Calculated properties

| formula | symmetry | case | theory | remark | result |
|---|---|---|---|---|---|
| the aqueous conversion of [Ga(C6H6NO6)(H2O)2] (octahedral, singlet, ligand bound by 1 amine N and 3 carboxyl O) to [Ga(C6H6NO6)(H2O)] (trigonal bipyramidal, singlet, ligand bound by 1 amine N and 3 carboxyl O) | - | balanced by liquid water; ligand, in any protonation state: nitrilotriacetate | ωB97M-V/SMD//B3LYP-D4 with no outer waters | not checked against measurements | standard Gibbs free energy change at 25 °C 12.5 kJ mol⁻¹ |
| the aqueous cleavage of the Ge-O bond of Ge(OH)3-OSiH3 (a cluster model of SiGe's oxide) by acid hydrolysis with H3O⁺ | - | 6 further explicit waters, etchant at 1 mol/L, associative path | PBE0-D3(BJ)/SMD//B3LYP-D4 | this method missed its lab check; probably too high, as the hydronium must stay beside the bond | Gibbs free energy barrier at 25 °C (largest rise from the reactants or any preceding minimum) 48.7 kJ mol⁻¹; log₁₀(k<sub>TST</sub>/s⁻¹) per bond (25 °C, [etchant] = 1 M) 4.3 |
| Rh(111) with no preadsorbed species | - | band of the symmetric Rh-C stretch of CH3 bonded to two Rh (one mode per cell) at the reacting site after the step AlMe3 → AlMe2* + Me*, 1.0 nm² cell | PBEsol | the product may have lower forms | average length of the bonds undergoing the stretching vibration 2.119 angstrom |
| dissociation of SnCl<sub>3</sub>(NSi<sub>2</sub>H<sub>6</sub>) into SnCl<sub>2</sub>(NSi<sub>2</sub>H<sub>6</sub>) and Cl in the gas phase | - | - | CCSD(T)//ωB97X-D3(BJ) | not checked against measurements | BDE(0 K) 3.67 eV |
| intermediate in the aqueous cleavage of the Si-C bond of Si(OH)2F-CH2SiH3 (a cluster model of SiC or SiCO) by OH⁻ with N(CH3)4⁺ | - | 3 further explicit waters, etchant at 1 mol/L, its parts already together, associative path; at this point: adduct | ωB97M-V/SMD//B3LYP-D4 | - | Wiberg bond index (WBI) for the Si-C bond to the departing group 0.73; IAO charge on the central Si atom 1.81 e; IAO partial charge of the leaving carbon atom -1.12 e |
| antipolar o-HfO<sub>2</sub> (001) film (Pbca, freestanding, 6 cation layers thick) | - | indexed on a 10.0 × 5.2 × 5.0 Å cell, bare, doped with 2 Al for Hf and 1 O vacancy per 52 Å² cell, dopants in the second cation layer | r²SCAN+rVV10 | not checked against measurements; includes a move of the O vacancy to the surface; the k-mesh can miss a band edge | ionisation potential of the dopant-side surface 7.60 eV; far-side ionization potential (IP) 6.52 eV; depth of the conduction band minimum below the vacuum level of the face near the dopants 4.13 eV; electron affinity χ on the far side of the film 3.05 eV; calculated E<sub>g</sub> (counting any surface states) 3.47 eV |
| beta-Ga<sub>2</sub>O<sub>3</sub> (010) (clean surface) | - | surface Ga atom (bonded to 3 O, and to N of the adsorbate; level with the adsorbate-free surface's top heavy atom) beside reacted SiH3(NiPr2) (split into C6H16NSi (on Ga and O) and H (on Ga)), coverage 0.73 per nm² | HSE06 ΔSCF on r²SCAN+rVV10 geometries | its lab check passed, but had no case like this; the surface is metastable, as it has a lower form; other products may be lower | Ga 2p3/2 binding energy shift relative to the substrate peak 0.58 eV |
| tetragonal P42/nmc phase of Hf<sub>0.5</sub>Zr<sub>0.5</sub>O<sub>2</sub> with 1.56% of the O sublattice left vacant without charge compensation | - | clamped to the polar phase's (111) plane at -2% biaxial strain, in its own lowest orientation, one quasi-random Hf16Zr16O63 cell | r²SCAN+rVV10 | the tetragonal cell is distorted, and is tetragonal only on average | average AIM (Bader) charge of O -1.35 e |
| diffusion of Cl along the Cu(111)–α-quartz SiO<sub>2</sub>(0001) coincidence boundary, SiO<sub>2</sub> being O-terminated | - | matched at 4:1 surface cells, rotated by 0°, SiO2 strained by 2.8% and 2.8% | PBEsol | the same calculation in r2SCAN missed its lab check; an idealized interface; may depend on the cell's width | minimum activation energy over directions, referenced to bulk diffusion 0.07 eV; activation energy in the easiest direction minus the bulk value, plus the segregation energy -1.99 eV |
| polar orthorhombic HfO<sub>2</sub> (space group 29) with cation-site Al at 12.5% and compensating O vacancies on 3.12% of the O sublattice | - | clamped to the polar phase's (001) plane at -2% biaxial strain, in its own lowest orientation, one quasi-random Hf28Al4O62 cell | PBEsol | not checked against measurements | short lattice constant of the pseudocubic cell 4.877 angstrom; intermediate pseudocubic lattice parameter 5.139 angstrom; longest pseudocubic lattice constant 5.275 angstrom |
| 180° ferroelectric domain wall parallel to (010) in the polar orthorhombic (Pca2_1) phase of HfO<sub>2</sub> | - | with the tetragonal pattern reversed and the polar layers in register, which is locally Pbca, at +2% biaxial strain across the polar axis | HSE06 on r²SCAN+rVV10 geometries | not checked against measurements | domain wall formation energy (DWE) 33.8 mJ/m² |
| one additional Rh atom in normal-density a-SiO<sub>2</sub> (bond-switching model) | - | charge +1, Fermi level at mid-gap, mean over cells' lowest sites | r²SCAN+rVV10 on r²SCAN geometries | not checked against measurements; the glass is a bond-switching model | dissolution energy relative to bulk Rh 3.58 eV; formation energy with μ_Rh set to the energy of an isolated Rh atom -2.21 eV |
| a-InGaZnO (In:Ga:Zn = 1:2:1) | - | O atom (bonded to 2 Ga and 1 Zn; 2.97 Å from the defect) at interstitial H (charge -1; as H on metal; nearest metals In at 1.7 Å, Ga at 1.8 Å, Ga at 2.5 Å, Zn at 3.1 Å and Ga at 3.4 Å) | HSE06 on r²SCAN geometries | such values missed their lab check; a learned potential made the glass; usually not the lowest form at this charge; includes a lasting rearrangement of the glass | ¹⁷O quadrupolar coupling constant C_Q 6.71 MHz |
| a-GaZnO (Ga:Zn = 2:1) | - | Ga atom (bonded to 5 O; 3.30 Å from the defect) at an O vacancy holding one H (charge +1; as H on metal; the missing O was bonded to 2 Ga and 1 Zn; nearest metals Ga at 1.7 Å, Zn at 2.0 Å, Ga at 2.5 Å, Zn at 2.9 Å and Ga at 3.1 Å) | r2SCAN | not checked against measurements; a learned potential made the glass; includes a lasting rearrangement of the glass; without the cell's charged background, about 0.2 eV higher per unit of positive charge; with the core hole its sign may differ | Ga 1s binding energy shift in the initial-state approximation, relative to the Ga mean in the pristine film -0.06 eV; defect-induced initial-state shift in the Ga 1s binding energy of the same atom -0.16 eV |
| zinc-blende gallium(III) arsenide | F-43m, cubic | arsenic-site oxygen next to gallium-site tin, charge +1, spin 1/2, about C3v symmetry, nucleus: Ga with 4 As at 2.44 to 2.47 Å, 4.15 Å from the atom with the most spin, mean of 3 alike | DD-PBE0 on HSE06 geometries | this charge is never the stable one | site spin magnetisation (Voronoi-cell integration) 0.021 electrons |
| bare Al(111) | - | ordered monolayer of the alcohol C4H10O (R-OH → RO* + ½ H2, R = butyl), 4.15 molecules per nm², 2 per cell | r²SCAN+rVV10 on rev-vdW-DF2 geometries | not checked against measurements; a thicker slab binds a little more weakly | SAM formation energy per molecule vs the unfunctionalized surface and gas-phase precursor (negative if exothermic) -1.31 eV |
| hydrogen-terminated germanium (111) with one Ge-H bond per top-layer atom | - | etch step (*Ge)GeH2Cl → *GeCl + GeH2(g) (GeH2 leaving), 1.25 nm² cell | HSE06-D3(BJ)//r²SCAN+rVV10 | r2SCAN+rVV10 missed its lab check on desorption | energy change on reaction to the separated products 2.35 eV |
| hexagonal ruthenium metal (Ru) | P6<sub>3</sub>/mmc, hexagonal | pair of substitutional tungsten (replacing ruthenium) and interstitial nitrogen atoms, 96-site supercell, 2.02 Å apart, sharing 4 host neighbours, N beside 5 Ru | PBEsol on rescaled r²SCAN geometries | not checked against measurements | E<sub>b</sub> (positive if bound) 0.326 eV |
| α-cristobalite SiO2(101) with 4.9 single silanols per nm² | - | band of the C-H stretch of CH bonded to two C and Ru (the higher in wavenumber of 2 such; one mode per cell) at the reacting site after the step Ru(chd)(CO)3 → Ru(chd)(CO)2* + CO (chd = 1,3-cyclohexadiene), 1.6 nm² cell | r²SCAN+rVV10 | not checked against measurements; the product may have lower forms | absolute IR intensity A per cell (E-field perpendicular to the surface) 3.4 km/mol |
| atomic O on the Al/Rh-terminated RhAl(110) surface | - | 1.3 O atoms/nm², most stable site | BEEF-vdW on rescaled rev-vdW-DF2 geometries | the same calculation in rev-vdW-DF2 missed its lab check on pure metals | adsorption energy E<sub>ad</sub> of oxygen with μ_O = E(H<sub>2</sub>O) − E(H<sub>2</sub>) (gas-phase molecules, E<sub>ad</sub> < 0 exothermic) -0.60 eV |
| reaction Co(tmeda)Cl2* → CoCl2* + tmeda* on Si-terminated CoSi2(111) precovered with 2.7 N(CH3)2 per nm² | - | 1.49 nm² cell, tmeda: tetramethylethylenediamine | rev-vdW-DF2 | this method missed its lab check on clean surfaces' barriers; a bond is so stretched that an adsorbate may be little more than its pieces; includes a transfer of charge that depends on the cell, and is probably overstated; DFT didn't follow the whole path; further bonds break past the saddle | intrinsic activation energy of the surface step, from the adsorbed reactant 0.75 eV |
| bare (111)-oriented iridium surface | - | ordered monolayer of the thiol C6H6S (R-SH → RS* + ½ H2, R = phenyl), 3.93 molecules per nm², 2 per cell | rev-vdW-DF2 | this kind of calculation missed its lab check; such changes were mostly too negative | change in work function after coating (Δφ) -1.88 eV |
| PtCl2(CO)2 + GeH4 → PtHCl(CO)2 + GeH3Cl (gas-phase ligand exchange) | - | - | PW6B95-D3(BJ)//ωB97X-D3(BJ) | not checked against measurements | enthalpy of the singlet transition state for step 2 of 2 relative to the separated reactants at 298 K 100.0 kJ mol⁻¹ |
| cubic ordered In<sub>0.25</sub>Al<sub>0.75</sub>P | P-43m, cubic | boron interstitial defect, an ordered alloy, with the pure elements as reservoirs | rev-vdW-DF2 with HSE06 band edges | a lower state may be missing; not checked against measurements | formation energy with the Fermi level at midgap 3.39 eV; q minimizing the formation energy E<sub>f</sub>(q) at E<sub>F</sub> = E<sub>g</sub>/2 above the VBM 1 e |
| an SnS-type monolayer of PbGeTe2 (Ge and Te above, Pb and Te below) | - | in a form with no polar shift, on the polar form's lattice | r2SCAN | not checked against measurements | E − E<sub>polar</sub> 191.68 meV per 4-atom cell |
| clean anatase TiO<sub>2</sub>(101) surface | - | ordered monolayer of the thiol C6HF5S (R-SH → RS* + H*, R = pentafluorophenyl, H* on a surface anion) | rev-vdW-DF2 | this kind of calculation missed its lab check | energetically most favorable coverage on a per-molecule basis (out of 2.07, 2.58 and 3.45) 2.58 molecules/nm² |
| adsorbate-free RuAl(110) | - | ordered monolayer of the sulfonic acid C10H5F17O3S (R-SO3H → RSO3* + ½ H2, R = 1H,1H,2H,2H-perfluorodecyl), 2.28 molecules per nm², 2 per cell | optB88-vdW on rev-vdW-DF2 geometries | this kind of calculation missed its lab check; r2SCAN+rVV10's magnetism here may be an artefact; such changes were mostly too negative; noisy by about 0.05 eV | change in work function after coating (Δφ) -0.27 eV |
| SiO<sub>2</sub> over Si<sub>3</sub>N<sub>4</sub> | - | Si atom (bonded to 3 N at 1.72 to 1.79 Å and 1 Si at 2.29 Å; bonded to the added Si; 6.2 Å into the amorphous Si3N4 from the interface) at interstitial Si (charge -2; 5.8 Å into the amorphous Si3N4 from the interface) in a stack | HSE06 | one small model of the interface; includes a wider rearrangement of the stack; a bond of the stack has broken | IAO atomic charge of silicon in the electronic ground state 1.07 e |
| the gas-phase dissociative electron attachment e⁻ + CrCp(OH) → CrCp⁻ + OH | - | - | PBE0-D3(BJ)//ωB97X-D3(BJ) | not checked against measurements | minimum energy thermochemically required for the reaction at 0 K 3.44 eV |
| 180° ferroelectric domain wall parallel to (100) in the polar orthorhombic (Pca2_1) phase of Hf<sub>0.5</sub>Zr<sub>0.5</sub>O<sub>2</sub> | - | with the tetragonal pattern reversed and the polar layers in register, cations ordered in planes that alternate along c, at -1% biaxial strain across the polar axis | PBEsol | not checked against measurements; the functionals may have ended in unlike forms of the wall | domain wall formation energy (DWE) 206.3 mJ/m² |
| NH<sub>2</sub>/NH-terminated β-Si<sub>3</sub>N<sub>4</sub>(0001) (6.0 NH<sub>2</sub>/nm², 6.0 NH/nm²) | - | etch step (*N)2(*NH)SiF + HF(g) + MeOH(g) → (*N)2SiF2···*NH2 + CH3OH(g) (HF adding across the Si-N back bond (to *NH), with MeOH as the proton's relay), 1.50 nm² cell | r²SCAN+rVV10 | - | change in perpendicular dipole moment per cell from the starting surface to the end of the step (positive towards the vacuum, any evolved gas removed) -0.05 e Å |
| the aqueous equilibrium [Cr(NH2OH)(H2O)5]³⁺ + NH2OH ⇌ [Cr(NH2OH)2(H2O)4]³⁺ + H2O | - | ligand, in any protonation state: hydroxylamine | ωB97M-V/SMD//B3LYP-D4 with 12 explicit outer waters | this method missed its lab check; the method's mean absolute error on like measurements is 2.5 log units | log10 of the stability constant at 25 °C 4.1; standard Gibbs energy of reaction (Δ<sub>r</sub>G°) at 25 °C -23.5 kJ mol⁻¹ |